Compound, Space group, Theory, Result
tetragonal In4As3S, I-42m, r2SCAN+rVV10, "free-carrier plasma frequency 3.37 eV; root-mean-square Fermi velocity 7.05 ×10⁵ m/s; figure of merit ρ_0λ 31.1 ×10⁻¹⁶ Ω m²; ω_p,min 3.12 eV; maximum plasma frequency 3.49 eV; product of bulk resistivity and mean free path (ρ_0λ) along the optimal axis 29.4 ×10⁻¹⁶ Ω m²"
monoclinic CaAu6, C2/c, DFT (r2SCAN), number of electrons in occupied 5d states per Au atom 9.8; E_F-referenced center of mass of the occupied Au 5d partial DOS -4.35 eV